Calculated properties

With DFT-HSE06, we obtain for the (11-20) surface of Fe3Ga2 (R-3m) (8.1 Å film) (remark: doubtful: the cells may be in different spin or electronic states, so their differences needn't come from the stated change) a work function of 4.6 eV.

Calculations on lanthanum at the barium position (La_Ba) (11-fold site) in Ba2InTe4 (P21/m) (1/8 substitution) with DFT-HSE06 (remark: doubtful) yield a density of states within about 0.4 eV of the Fermi level of 0.109 states/eV per atom.

Calculations on antimony at the indium position (Sb_In) (site 1 of 2) in ordered In0.6Ga0.4Te (C2/m) (x_Sb = 11.1%) with DFT-r2SCAN yield a lattice constant a of 14.27 Å, a lattice constant b of 4.320 Å, a lattice constant c of 10.59 Å, a mean distance from the doped site to its 6 nearest neighbours of 3.091 Å and a change in volume per atom of 0.571 %.

With r²SCAN+D3(BJ)-ATM+SOC, we obtain for tin at the gallium position (Sn_Ga) (site 2 of 2) in ordered Ga0.375Al0.625P (Amm2) (1/6 substitution) (remark: doubtful) a substitution energy of 2.0 eV.

With DFT-r2SCAN, we obtain for Sr4CdInSnSi (Cm) a volume of 34 Å³/atom.

With DFT-HSE06, we obtain for the (110) surface of La2AsTe (P4/mmm) (6.3 Å film) (remark: doubtful: it includes the strain energy of another functional's geometry) a surface energy of 0.5 J/m2.

With DFT-r2SCAN, we obtain for BaCuAgO2 (C2/c) an energy of formation of -1.4 eV/atom.

With DFT-PBEsol, we obtain for Au substituting for Ir (10-fold site) in ZrIrSn (P-62c) (1 in 12) a density of states within about 0.4 eV of the Fermi level of 0.352 states/eV per atom.